DFT results

compound	symmetry	case	functional	remark	result
PbSn2S3	P-1	neutral Sn vacancy (site 1 of 2), 36-atom cell	r²SCAN	-	mean outward shift of the defect site's first shell of neighbours 0.155 Å; largest shift of a host atom 0.294 Å
monoclinic Si₃Ge₂Sn	Pm	neutral V_Sn center (next to 1 Ge and 3 Si), 24 atoms/cell	r²SCAN	-	mean outward shift of the defect site's first shell of neighbours -0.744 Å; largest shift of a host atom 2.612 Å
hexagonal MoP	P6₃/mmc	neutral Mo_P center, +1% biaxial strain in the (0001) plane, 36-atom supercell	GGA-PBEsol	-	mean outward shift of the defect site's first shell of neighbours 0.156 Å; largest shift of a host atom 0.314 Å
monoclinic Y₃Sc₄AlN₈	P2	neutral Sc_Y center (site 3 of 3), 32 atoms/cell	r²SCAN	-	mean outward shift of the defect site's first shell of neighbours -0.058 Å; largest shift of a host atom 0.066 Å
monoclinic MgSc₅Se₆	C2/m	neutral V_Se center (site 2 of 2), 36 atoms/cell	r²SCAN	-	mean outward shift of the defect site's first shell of neighbours -0.172 Å; largest shift of a host atom 1.154 Å
trigonal Hg₅ZnTe₆	P3m1	neutral V_Te center (site 6 of 6), 48 atoms/cell	r²SCAN	-	mean outward shift of the defect site's first shell of neighbours -0.437 Å; largest shift of a host atom 3.132 Å
La3AuAl3Si2	P31m	neutral Al-on-Si antisite, 27-atom cell	r²SCAN	-	mean outward shift of the defect site's first shell of neighbours 0.027 Å; largest shift of a host atom 0.178 Å
trigonal In₇GaSe₈	P3m1	neutral V_Se center (site 8 of 8), 48 atoms/cell	r2SCAN+D3(BJ)	-	mean outward shift of the defect site's first shell of neighbours -0.383 Å; largest shift of a host atom 0.385 Å
orthorhombic CoAsO₄	Pnc2	neutral V_O center (next to 1 As and 2 Co), 48 atoms/cell	r²SCAN	-	mean outward shift of the defect site's first shell of neighbours -0.004 Å; largest shift of a host atom 0.115 Å
monoclinic Cd₅ZnS₆	Pm	neutral V_Cd center (site 5 of 5), 24 atoms/cell	r²SCAN	-	mean outward shift of the defect site's first shell of neighbours -0.027 Å; largest shift of a host atom 0.081 Å
ScIn2S4	Imma	neutral S vacancy (next to 2 In and 2 Sc), 28-atom cell	r²SCAN	-	mean outward shift of the defect site's first shell of neighbours -0.276 Å; largest shift of a host atom 1.042 Å
TiRu4Al3	I4/mmm	neutral Al vacancy (site 1 of 2), 32-atom cell	r²SCAN	-	mean outward shift of the defect site's first shell of neighbours -0.042 Å; largest shift of a host atom 0.055 Å
orthorhombic ScPoBr	Pmmn	neutral Po_Br center, 24 atoms/cell	r2SCAN+D3(BJ)	-	mean outward shift of the defect site's first shell of neighbours -0.037 Å; largest shift of a host atom 0.051 Å
La2PtAl3	R-3m	neutral La vacancy, 24-atom cell	r²SCAN	-	mean outward shift of the defect site's first shell of neighbours -0.022 Å; largest shift of a host atom 0.231 Å
hexagonal Ba₂PdCuP₂	P6̄m2	neutral V_Ba center, 24 atoms/cell	r²SCAN	-	mean outward shift of the defect site's first shell of neighbours -0.007 Å; largest shift of a host atom 0.072 Å
MgHfPd2	P63/mmc	neutral Pd-on-Mg antisite, 32-atom cell	r²SCAN	-	mean outward shift of the defect site's first shell of neighbours 0.027 Å; largest shift of a host atom 0.120 Å
tetragonal MnCu₃Al₄	P4/mmm	neutral V_Mn center, 32 atoms/cell	r²SCAN	-	mean outward shift of the defect site's first shell of neighbours -0.083 Å; largest shift of a host atom 0.113 Å
AgFeI4	I-4	neutral Fe vacancy, 30-atom cell	GGA-PBEsol	not the ground state	mean outward shift of the defect site's first shell of neighbours -0.283 Å; largest shift of a host atom 1.432 Å
monoclinic Y₄Ge₇	P2₁	neutral V_Ge center (site 1 of 4), 44 atoms/cell	r²SCAN	-	mean outward shift of the defect site's first shell of neighbours -0.991 Å; largest shift of a host atom 1.918 Å
orthorhombic WMoRu₄Ir₂	Amm2	neutral Ru_Ir center, 32 atoms/cell	r²SCAN	-	mean outward shift of the defect site's first shell of neighbours -0.006 Å; largest shift of a host atom 0.015 Å
hexagonal Ti₆Al₂P	P6̄2m	neutral V_Ti center (13-fold site), 54 atoms/cell	r²SCAN	doubtful: the result may have an error that comes from the set-up or the analysis	mean outward shift of the defect site's first shell of neighbours -0.055 Å
MgZrAuAg	F-43m	neutral Ag-on-Mg antisite, 32-atom cell	r²SCAN	-	mean outward shift of the defect site's first shell of neighbours 0.042 Å; largest shift of a host atom 0.065 Å
monoclinic NaCdSbS₃	C2/c	neutral V_S center (4-fold site), 24 atoms/cell	r²SCAN	doubtful: the result may have an error that comes from the set-up or the analysis	mean outward shift of the defect site's first shell of neighbours -0.451 Å
tetragonal TiNb₄C₄	I4/m	neutral Nb_Ti center, 36 atoms/cell	r²SCAN	-	mean outward shift of the defect site's first shell of neighbours 0.035 Å; largest shift of a host atom 0.036 Å
Na2LiScCl6	R3	neutral Na vacancy (site 2 of 2), 40-atom cell	r²SCAN	-	mean outward shift of the defect site's first shell of neighbours 0.038 Å; largest shift of a host atom 0.101 Å
Ti4AgAl5	P4/mmm	neutral Ti vacancy (site 2 of 2), 40-atom cell	r²SCAN	-	mean outward shift of the defect site's first shell of neighbours -0.030 Å; largest shift of a host atom 0.101 Å
Pt2Pd5Al	Pbam	neutral Al vacancy, 32-atom cell	r²SCAN	-	mean outward shift of the defect site's first shell of neighbours -0.010 Å; largest shift of a host atom 0.102 Å
cubic ZrNbW₄	F4̄3m	neutral Nb_W center, 24 atoms/cell	r²SCAN	-	mean outward shift of the defect site's first shell of neighbours 0.018 Å; largest shift of a host atom 0.020 Å
trigonal GdAl₂Si₂	P3̄m1	neutral Si_Al center, 30 atoms/cell	GGA-PBEsol	-	mean outward shift of the defect site's first shell of neighbours -0.073 Å; largest shift of a host atom 0.150 Å
orthorhombic Ir₃Ni	Pmmm	neutral Ni_Ir center (next to 10 Ir and 2 Ni), 32 atoms/cell	r²SCAN	-	mean outward shift of the defect site's first shell of neighbours -0.014 Å; largest shift of a host atom 0.028 Å
Cd4HgZnTe6	Cm	neutral Zn-on-Cd antisite (site 2 of 4), 36-atom cell	HSE	-	mean outward shift of the defect site's first shell of neighbours -0.135 Å; largest shift of a host atom 0.139 Å
tetragonal AgCu₂SbS₄	I4̄2m	neutral V_Ag center, 32 atoms/cell	r²SCAN	-	mean outward shift of the defect site's first shell of neighbours -0.141 Å; largest shift of a host atom 0.147 Å